r2SCAN meta-GGA predicts that orthorhombic perovskite calcium ruthenium trioxide has a calculated density of 5.54 g/cc, a cohesive energy of the solid of 5.46 eV/atom and a density of states at the Fermi level of 0.369 per eV per atom.

r²SCAN+rVV10 predicts that orthorhombic EuInBS$_4$ in #40 has a magnetic moment of 0.00 μ_B/atom.